Computed values

The carbon–fluorine complex (C_O–F_O) in HfO2 (No. 29) (charge 0, spin 1/2, on the O site with 3 Hf at a mean 2.10 Å and the O site with 4 Hf at a mean 2.18 Å, about C1 symmetry, nucleus: Hf with 6 O at 2.07 to 2.30 Å and 1 C at 2.23 Å, 2.23 Å from the atom with the most spin) was studied in PBEsol on HSE06 geometries (remark: this charge is never the stable one; the electron may be partly the host's own; the isotropic part lacks core polarization), where its isotropic hyperfine coupling constant of ¹⁷⁷Hf equals 69.1 MHz and its dipolar ¹⁷⁷Hf hyperfine coupling constant T (A∥ = a_iso + 2T) equals 12.3 MHz.